* amorphous In-Ga-Zn-O (In:Ga:Zn = 2:3:1), O atom (bonded to 2 In, 1 Ga and 1 Zn at 1.96 to 2.33 Å), no defects, quench #6: HSE06 on r²SCAN geometries (remark: such values missed their lab check; a learned potential made the glass) quadrupole coupling C_Q of ¹⁷O -2.17 MHz
* the gas-phase ion-pair formation e⁻ + TeMe(NiPr2) → Te(NiPr2)⁺ + CH3⁻ + e⁻: r²SCAN-D4//ωB97X-D3(BJ) (remark: not checked against measurements; a ground state's spin is unsure) thermochemical threshold energy at 0 K 8.96 eV